Within r2SCAN, Al1 Fe2 Mo1 (Fm-3m) is found to have an absorption of a small sphere in water (400 to 700 nm) of 9.9 μm²/μm³ and an absorption of a small sphere in water (700 to 1350 nm) of 4.3 μm²/μm³.
Within r2SCAN, Al5 Ir1 Pd4 (P4/mmm) is found to have an absorption of a small sphere in water (400 to 700 nm) of 29 μm²/μm³ and an absorption of a small sphere in water (700 to 1350 nm) of 3.9 μm²/μm³.